DFT results

crystal; space group; system; theory; remark; result
Sn3SeTe2; P-3m1; P substituting for Se, 1 in 4; HSE; -; calculated gap between the highest occupied and lowest unoccupied levels 0.000 eV
Mg2Pd3Bi; C2/m; -; r²SCAN; -; near-Fermi-level density of states (DOS, window half-width ≈ 0.4 eV) 0.326 states/eV per atom
Zr2TiSn2Se10; C2/m; neutral missing selenium atom (next to 2 Ti and 1 Zr), relative to the pure elements, supercell of 30 atoms; LDA; -; defect formation energy 2.2 eV
NbTi2Si2C5; P3m1; -; r²SCAN; -; "a-axis length 3.240 Å; lattice constant c 13.46 Å"
YCu2O4; I41/a; -; GGA-PBEsol; -; mean atomic volume 11 A^3/atom
Zr7C2N5; C2/m; neutral N-on-C antisite, 42-atom cell, from the pure elements; GAM; doubtful: it includes the strain energy of another functional's geometry; defect formation energy -1.7 eV
CaRh4P3; P4/mmm; -; SCAN; -; near-Fermi-level density of states (DOS, window half-width ≈ 0.4 eV) 0.346 states/eV per atom
Fe3Co5; P4mm; manganese atom occupying an iron lattice site (site 1 of 3), sublattice concentration 1/12; r²SCAN; -; energy of substitution -0.1 eV
CuGaSn; R-3m; -; r²SCAN; -; mean atomic volume 19 A^3/atom
Ru2Cu7Al3; P3m1; -; HSE; -; formation energy -0.2 eV per atom
YSnSe2O; P4/nmm; neutral selenium-on-tin antisite defect, supercell of 30 atoms; r2SCAN+D3(BJ); -; "average outward breathing displacement of the defect's nearest neighbours -0.019 Å; largest host-atom relaxation distance 0.155 Å"
ScCuZrSe4; Imma; neutral missing selenium atom (next to 1 Cu, 2 Sc and 1 Zr), relative to the pure elements, supercell of 28 atoms; HSE; doubtful: it includes the strain energy of another functional's geometry; defect formation energy 3.8 eV
TiMnRuAl (110); F-43m; 4.2 Å thick film; PBEsol+SOC; doubtful; work function Φ 4.5 eV
Y3AgZn2 (101); P4/mmm; 10.1 Å thick film; GGA-PBEsol; -; near-Fermi-level density of states (DOS, window half-width ≈ 0.2 eV) 1.008 states/eV per atom
Sc3Si5; P31m; -; TM; doubtful: the average over energy may be far from the value at the Fermi level itself, and can even change the other way; near-Fermi-level density of states (DOS, window half-width ≈ 0.4 eV) 0.357 states/eV per atom
calcium carbonate-IIIb (010); -; 12.1 Å thick film; LDA; -; calculated minimum direct band gap 4.502 eV
Cd8S6TeSe; Pm; -; Stillinger-Weber (force field); -; bulk modulus K 58 GPa
BaAgAuS2; C2/m; lead atom occupying a gold lattice site, sublattice concentration 1/6; HSE; doubtful: it includes the strain energy of another functional's geometry; energy of substitution 0.5 eV
Mg2SeTe; R3m; neutral missing tellurium atom, relative to the pure elements, supercell of 52 atoms; HSE; -; defect formation energy 3.4 eV
NiAs-type AlAs; P63/mmc; Sn substituting for Al, 1 in 18; HSE; -; energy of substitution 1.2 eV
Rb2AuCuTe2; -; (100) thin film, film thickness ~8 Å, plane indexed on the ordered lattice, Tl replacing the outermost Rb atoms; r²SCAN; -; electron affinity 4.0 eV
antiperovskite La3InN; Pm-3m; neutral In vacancy, 40-atom cell, from the pure elements; GGA-PBEsol; doubtful; defect formation energy 3.3 eV
CuPN2; I-42d; indium atom occupying a copper lattice site, sublattice concentration 1/8; LDA; doubtful: it includes the strain energy of another functional's geometry; energy of substitution 4.1 eV
LaYO4 (010); Cm; 4.0 Å thick film; r²SCAN; -; "average nearest-neighbor distance ⟨dNN⟩ 1.940 Å; film thickness measured between the outermost atomic centers 2.287 Å; shortest nearest-neighbor distance 1.488 Å"
Mg3Ir2Cu; Cmmm; -; PET-MAD-S 1.6 (machine-learned potential); -; formation energy -0.3 eV per atom
VSe2H; R3m; 2D form, 3-layer-thick film; rVV10; -; energy of cleavage 0.5 J/m²
ScTi2Ru3; P4/mmm; -; HSE; -; calculated E_gap 0.0 eV
VB (vanadium monoboride); I41/amd; (110)-oriented surface, 5.3 Å thick film; r²SCAN; -; work function Φ 4.7 eV
NiBi; Cmcm; (100) surface, 9.2 Å film; LDA; doubtful: it includes the strain energy of another functional's geometry; E_surf 1.0 J/m²
TaMo10; C2/m; -; r2SCAN+SOC; doubtful: it includes the strain energy of another functional's geometry; formation energy -0.1 eV per atom
V3Mo3Sb2; R32; Fe substituting for Mo, 1 in 12; r²SCAN; doubtful; "near-Fermi-level density of states (DOS, window half-width ≈ 0.4 eV) 0.622 states/eV per atom; spin polarisation of the electronic states near the Fermi level 1.12 %; net spin magnetic moment per cell 2.584 μB; maximum spin magnetic moment on a single atom 2.763 μB"
Ca2Pt3NiSi4; P-4m2; neutral missing platinum atom (4-fold site), supercell of 30 atoms; GGA-PBEsol; -; near-Fermi-level density of states (DOS, window half-width ≈ 0.4 eV) 0.463 states/eV per atom